First-principles data

Compound	Space group	Functional	Bulk modulus K [GPa]
tetragonal Co1 Pd1 Pt2	P4/mmm	DFT-r2SCAN	227